Computed values

Compound  Symmetry  Functional  E$_{form}$ [eV atom⁻¹]
Au1 Si1  Pnma, #62  r²SCAN+rVV10  0.14
Hg1 La3  P6$_3$/mmc, #194  PBEsol  -0.25